Simulation summary

| Compound | Symmetry | Case | Theory | Specific surface energy [J/m2] |
|---|---|---|---|---|
| AlZn2RhY4(10-11) surface | R-3m | top layer half a plane of Al, then Y | r²SCAN | 1.31 |